| compound | case | functional | remark | result |
|---|---|---|---|---|
| (2×1) oxygen-covered Mo(110) surface (½ ML in threefold sites) | reaction Hf(NEtMe)4 → Hf(NEtMe)3* + NEtMe* (Hf(NEtMe)4 = tetrakis(ethylmethylamido)hafnium), 1.12 nm² cell | optB88-vdW//r2SCAN+rVV10 | not checked against measurements | adsorbed-product state energy with respect to the isolated reactants -2.59 eV |
| bare copper(111) | reaction Si(OH)(OtBu)3 → Si(OtBu)3* + OH* (Si(OH)(OtBu)3 = tris(tert-butoxy)(hydroxy)silane), 1.48 nm² cell | optB88-vdW//r2SCAN+rVV10 | not checked against measurements | reaction energy to the adsorbed products relative to the separated reactants (annealed surface) -0.04 eV |
| hydroxylated monoclinic ZrO2(-111), with 4.5 bridging OH per nm² | reaction [C2H5O]* + Ru(tmm)(CO)3 → [C2H5O]Ru(tmm)(CO)2* + CO (Ru(tmm)(CO)3 = tricarbonyl(trimethylenemethane)ruthenium) at a full inhibitor layer of ethanol (bound by EtOH + OH* → C2H5O* + H2O; 4.5 per nm²), 1.33 nm² cell | rev-vdW-DF2//r2SCAN+rVV10 | not checked against measurements | adsorbed-product state energy with respect to the isolated reactants 1.62 eV; ΔE_r for non-interacting reactants going to non-interacting products 1.63 eV |
| bare tungsten(110) | reaction C11H26NSi* + H2O → C11H27NSi + OH* at a full inhibitor layer of (dimethylamino)dimethyl(octyl)silane (bound by SiMe2(nOct)(NMe2) → SiC11H26N* + CH3*; 1.3 per nm²), 1.48 nm² cell | RPBE//r2SCAN+rVV10 | r2SCAN+rVV10 missed its lab check on layers' densities and losses | ΔE_r for non-interacting reactants going to non-interacting products -1.11 eV; reaction energy from the separated reactants to the separated products, with the surface annealed -1.09 eV |
| amorphous MoO3, OH coverage 4.1 nm⁻² (native MoOx model) | reaction Ru(EtCp)(dmpd) → RuC14H20* (in which its Ru-C bond parts; Ru(EtCp)(dmpd) = (2,4-dimethylpentadienyl)(ethylcyclopentadienyl)ruthenium), 1.46 nm² cell | HSE06-D3(BJ)//r2SCAN+rVV10 | not checked against measurements; one patch of a glass that a learned potential made; the path was followed in a higher electronic state | adsorbed-product state energy with respect to the isolated reactants -1.86 eV |
| bare TiN(100) slab | reaction SiH3(NSi2H6) → SiH3* + NSi2H6* at a full inhibitor layer of aniline (bound by aniline → C6H6N* + ½ H2; 4.5 per nm²), less one molecule per cell,, 1.78 nm² cell | r2SCAN+rVV10 | not checked against measurements | adsorbed-product state energy with respect to the isolated reactants -0.88 eV |
| bare cobalt(0001) | reaction Hf(NEtMe)4 → C12H31HfN4* + H* (by C-H scission; Hf(NEtMe)4 = tetrakis(ethylmethylamido)hafnium), 1.47 nm² cell | RPBE//r2SCAN+rVV10 | not checked against measurements | reaction energy to the adsorbed products relative to the separated reactants (annealed surface) 1.24 eV |
| bare cubic TaN(100), distorted | reaction Ru(EtCp)2 → C14H17Ru* + H* (by C-H scission, with the H going to the surface's N; Ru(EtCp)2 = bis(ethylcyclopentadienyl)ruthenium), 1.54 nm² cell | optB88-vdW//r2SCAN+rVV10 | not checked against measurements; a structure isn't fully relaxed; its electronic state is in doubt; the ideal slab's distortion is peculiar to this cell | adsorbed-product state energy with respect to the isolated reactants -0.11 eV |
| amorphous HfO2 with 6.7×10¹⁴ OH/cm² | reaction [C6H4N3]* + Hf(NMe2)4 → NMe2* + [C6H4N3]Hf(NMe2)3* (Hf(NMe2)4 = tetrakis(dimethylamido)hafnium) at a full inhibitor layer of benzotriazole (bound by benzotriazole + OH* → C6H4N3* + H2O; 4.2 per nm²), less one molecule per cell,, 1.19 nm² cell | ωB97M-V//r2SCAN+rVV10 | not checked against measurements; in the adsorbed product the ligand only bridges to the surface; one patch of a glass that a learned potential made | adsorbed-product state energy with respect to the isolated reactants -1.34 eV |
| native-oxide model for ruthenium consisting of a disordered RuO2 layer on Ru(0001) with 3.8 OH per square nanometre | reaction RuCpEt(CO)2 → RuC7H5O2* + C2H5* (RuCpEt(CO)2 = dicarbonyl(cyclopentadienyl)(ethyl)ruthenium), 1.57 nm² cell | r2SCAN+rVV10 | not checked against measurements; one patch of a glass that a learned potential made | reaction energy to the adsorbed products relative to the separated reactants (annealed surface) -1.88 eV |
| wurtzite-type CoO(0001) surface with a bridging OH coverage of 5.7 nm⁻² (model of the native oxide of Co) | reaction O-H* + Hf(NMe2)4 → O-Hf(NMe2)3* + HNMe2 (Hf(NMe2)4 = tetrakis(dimethylamido)hafnium) at a full inhibitor layer of butylphosphonic acid (bound by BuPO3H2 → PC4H10O3* + H*; 2.8 per nm²), less one molecule per cell,, 1.40 nm² cell | r2SCAN+rVV10 | not checked against measurements; a product has no bond to the surface, and might desorb | adsorbed-product state energy with respect to the isolated reactants -1.72 eV; ΔE_r for non-interacting reactants going to non-interacting products -1.11 eV |
| amorphous Al2O3 with 7.2×10¹⁴ OH/cm² | reaction C10H23Si* + H2 → C10H24Si + H* at a full inhibitor layer of (dimethylamino)dimethyl(octyl)silane (bound by SiMe2(nOct)(NMe2) + H* → SiC10H23* + C2H7N; 2.7 per nm²), 1.11 nm² cell | optB88-vdW//r2SCAN+rVV10 | r2SCAN+rVV10 missed its lab check on layers' densities and losses; one patch of a glass that a learned potential made; the slab has a lower form | adsorbed-product state energy with respect to the isolated reactants 0.97 eV; ΔE_r for non-interacting reactants going to non-interacting products 2.52 eV; product desorption energy 1.54 eV |
| bare Ru(0001) | reaction Ru(tmm)(CO)3 → Ru(tmm)(CO)3* (between the inhibitors; Ru(tmm)(CO)3 = tricarbonyl(trimethylenemethane)ruthenium) at a full inhibitor layer of FC6H4NH2 (bound by FC6H4NH2 → C6H5NF* + ½ H2; 2.5 per nm²), less one molecule per cell,, 1.57 nm² cell | r2SCAN+rVV10 | not checked against measurements | adsorbed-product state energy with respect to the isolated reactants -1.84 eV |
| non-crystalline Ta2O5 (OH coverage 4.7 nm⁻²) carrying the O-Ru(dmpd)* fragment of O-H* + Ru(dmpd)2 → O-Ru(dmpd)* + Hdmpd | reaction Ru(dmpd)* + H2 → RuH* + Hdmpd, 1.27 nm² cell | ωB97M-V//r2SCAN+rVV10 | not checked against measurements; one patch of a glass that a learned potential made; the precursor's own reaction is doubtful; the reference surface relaxed to a lower form; the slab has a lower form | adsorbed-product state energy with respect to the isolated reactants -0.36 eV; ΔE_r for non-interacting reactants going to non-interacting products 2.97 eV; reaction energy from the separated reactants to the separated products, with the surface annealed 2.22 eV; product desorption energy 3.32 eV |
| amorphous SiO2 with 4.1×10¹⁴ OH/cm² | reaction O-[C3H9Si]* + Ru(EtCp)(NC4H4) → O-Ru(NC4H4)* + [C3H9Si]EtCp (Ru(EtCp)(NC4H4) = (ethylcyclopentadienyl)(pyrrolyl)ruthenium) at a full inhibitor layer of (dimethylamino)trimethylsilane (bound by SiMe3(NMe2) + H* → SiC3H9* + C2H7N; 2.8 per nm²), less one molecule per cell,, 1.45 nm² cell | ωB97M-V//r2SCAN+rVV10 | not checked against measurements; one patch of a glass that a learned potential made; the slab has a lower form | adsorbed-product state energy with respect to the isolated reactants 2.71 eV; ΔE_r for non-interacting reactants going to non-interacting products 3.72 eV |
| Cu2O(100) with 5.6×10¹⁴ cm⁻² bridging OH (copper native oxide model) | reaction O-H* + MoO2(acac)2 → O-MoO2(acac)* + Hacac (MoO2(acac)2 = bis(acetylacetonato)dioxomolybdenum), 1.43 nm² cell | optB88-vdW//r2SCAN+rVV10 | not checked against measurements; a structure isn't fully relaxed | adsorbed-product state energy with respect to the isolated reactants -1.22 eV; product desorption energy 0.48 eV |